DFT results

When Hf replacing Ti in Ti₄Co₇Ge₆ (Im3̄m) (site fraction 1/8) is calculated with DFT-PBEsol, the density of states within about 0.4 eV of the Fermi energy is 0.732 states/eV per atom. We ran DFT-HSE06 on Fe₇B₃ (P6₃mc) and found that its density of states within about 0.4 eV of the Fermi energy is 0.249 states/eV per atom, its degree of spin polarisation around EF is -33.97 % and its maximum local spin moment is 2.741 Bohr magnetons. When Cl substituting for Te in CoTe (P4/nmm) (1 in 16) is calculated with MS1, the density of states within about 0.4 eV of the Fermi energy is 0.756 states/eV per atom. When Br replacing S (site 2 of 2) in ordered CdS₀.₇₅Se₀.₂₅ (C2/m) (site fraction 1/12) is calculated with DFT-PBEsol, the density of states within about 0.4 eV of the Fermi energy is 0.071 states/eV per atom. We ran rVV10 on a neutral S monovacancy (site 2 of 8) in Zr₂WMoS₈ (Pm) (24 atoms per supercell) and found that its density of states within about 0.4 eV of the Fermi energy is 0.517 states/eV per atom. When Sn₂Si₅C₆Ge (R3m) is calculated with DFT-HSE06, the density of states within about 0.4 eV of the Fermi energy is 0.082 states/eV per atom. When W replacing Ir in A15 Nb₃Ir (site fraction 1/8) is calculated with DFT-PBEsol, the density of states within about 0.4 eV of the Fermi energy is 0.759 states/eV per atom. When neutral antisite Pd on the Ca sublattice in CaYRhPd (F4̄3m) (32 atoms per supercell) is calculated with DFT-PBEsol, the density of states within about 0.4 eV of the Fermi energy is 0.470 states/eV per atom. We ran DFT-HSE06 on fluorite-type AuIn₂ and found that its density of states within about 0.4 eV of the Fermi energy is 0.305 states/eV per atom. We ran HISS on Cr₂AlC (R3̄m) (remark: doubtful: the result may owe much to the strain of another method's geometry) and found that its density of states within about 0.4 eV of the Fermi energy is 0.282 states/eV per atom, its degree of spin polarisation around EF is 0.01 % and its maximum local spin moment is 2.546 Bohr magnetons. When a neutral Cu monovacancy (site 5 of 5) in Pt₂NiAgCu₈ (P2/m) (24 atoms per supercell) is calculated with DFT-PBEsol, the density of states within about 0.4 eV of the Fermi energy is 0.615 states/eV per atom. When MnB (Cmcm) is calculated with DFT (LDA), the density of states within about 0.4 eV of the Fermi energy is 0.750 states/eV per atom, the degree of spin polarisation around EF is 28.52 % and the maximum local spin moment is 1.651 Bohr magnetons.